Computed values

We ran PBE0-D3(BJ) on gaseous PtCl3 and found that its shortest Pt–Cl bond distance between the central atom and a ligand is 2.155 angstrom, its longest Pt-Cl bond length, centre to ligand is 2.189 angstrom, its intrinsic atomic orbital charge on the central Pt is 0.79 e and its atoms-in-molecules (AIM) charge of the central Pt atom is 0.81 e.